Calculated properties

alpha-NSe (pressurized to 2 GPa) was studied in r2SCAN+D3(BJ) (remark: without LO-TO splitting), where its highest zone-center phonon equals 814 cm⁻¹.
Within HSE06, hexagonal Co5Nb (P-62m) (remark: doubtful: the cell isn't fully relaxed; without LO-TO splitting) is found to have a highest zone-center phonon of 360 cm⁻¹.